DFT results

crystal, space group, theory, remark, result
Ca3Hf3MoN8, R-3m, r²SCAN, has imaginary modes, minimum phonon frequency (negative if imaginary) -216 cm-1; phonon cut-off frequency ν_max 669 cm-1
SrYAgSeS2, Cmcm, r²SCAN, has imaginary modes, minimum phonon frequency (negative if imaginary) -31 cm-1; phonon cut-off frequency ν_max 290 cm-1; frequency of the highest longitudinal optical (LO) mode at the Γ point 287 cm-1
rock-salt praseodymium nitride, -, r²SCAN, has imaginary modes, minimum phonon frequency (negative if imaginary) -142 cm-1
Ba(O2)3, C2/c, r²SCAN, has imaginary modes, minimum phonon frequency (negative if imaginary) -19 cm-1
SrGa2GeO6, C2/c, r²SCAN, has imaginary modes, minimum phonon frequency (negative if imaginary) -36 cm-1; phonon cut-off frequency ν_max 930 cm-1; frequency of the highest longitudinal optical (LO) mode at the Γ point 930 cm-1
gold, Im-3m, r²SCAN, has imaginary modes, minimum phonon frequency (negative if imaginary) -13 cm-1; phonon cut-off frequency ν_max 143 cm-1
Ca2HfTiN4, P2/m, r²SCAN, has imaginary modes, minimum phonon frequency (negative if imaginary) -231 cm-1; phonon cut-off frequency ν_max 679 cm-1
ZrMoO4, I41/amd, r2SCAN+U, has imaginary modes, minimum phonon frequency (negative if imaginary) -63 cm-1; phonon cut-off frequency ν_max 692 cm-1
cadmium oxide, Pm-3m, r²SCAN, has imaginary modes, minimum phonon frequency (negative if imaginary) -245 cm-1
Sn4Te3Se, Cmmm, r2SCAN+rVV10, has imaginary modes, minimum phonon frequency (negative if imaginary) -52 cm-1
La3ScAl2O9, P-3m1, r²SCAN, has imaginary modes, minimum phonon frequency (negative if imaginary) -187 cm-1; phonon cut-off frequency ν_max 822 cm-1
tungsten trioxide, R-3c, r²SCAN, has imaginary modes, minimum phonon frequency (negative if imaginary) -287 cm-1; phonon cut-off frequency ν_max 1063 cm-1
BiAlO3, Pnma, r²SCAN, has imaginary modes, minimum phonon frequency (negative if imaginary) -50 cm-1; phonon cut-off frequency ν_max 715 cm-1
SrPt3P, P4/nmm, r²SCAN, has imaginary modes, minimum phonon frequency (negative if imaginary) -17 cm-1; phonon cut-off frequency ν_max 436 cm-1
Sr3Lu4O9, R32, r²SCAN, has imaginary modes, minimum phonon frequency (negative if imaginary) -50 cm-1; phonon cut-off frequency ν_max 680 cm-1
KTl2TaSe4, I-42m, r2SCAN+rVV10, has imaginary modes, minimum phonon frequency (negative if imaginary) -13 cm-1; phonon cut-off frequency ν_max 285 cm-1; frequency of the highest longitudinal optical (LO) mode at the Γ point 285 cm-1
Na2TcF6, P-3m1, r²SCAN, has imaginary modes, minimum phonon frequency (negative if imaginary) -121 cm-1; phonon cut-off frequency ν_max 662 cm-1; frequency of the highest longitudinal optical (LO) mode at the Γ point 662 cm-1
BaSrHf2O6, I-42m, r²SCAN, has imaginary modes, minimum phonon frequency (negative if imaginary) -35 cm-1; phonon cut-off frequency ν_max 818 cm-1
CuTeF6, P-1, r²SCAN, has imaginary modes, minimum phonon frequency (negative if imaginary) -319 cm-1; phonon cut-off frequency ν_max 548 cm-1; frequency of the highest longitudinal optical (LO) mode at the Γ point 530 cm-1
NdRu2P2, I4/mmm, r²SCAN, has imaginary modes, minimum phonon frequency (negative if imaginary) -39 cm-1; phonon cut-off frequency ν_max 401 cm-1
SrAlIrO6, P312, r²SCAN, has imaginary modes, minimum phonon frequency (negative if imaginary) -91 cm-1
SrZrN2, R-3m, r²SCAN, has imaginary modes, minimum phonon frequency (negative if imaginary) -27 cm-1; phonon cut-off frequency ν_max 602 cm-1
Prussian blue analogue K2NiFe(CN)6, -, r²SCAN, has imaginary modes, minimum phonon frequency (negative if imaginary) -71 cm-1; phonon cut-off frequency ν_max 2207 cm-1
Ag2AlAsSe4, I-4, r2SCAN+rVV10, has imaginary modes, minimum phonon frequency (negative if imaginary) -33 cm-1; phonon cut-off frequency ν_max 362 cm-1; frequency of the highest longitudinal optical (LO) mode at the Γ point 352 cm-1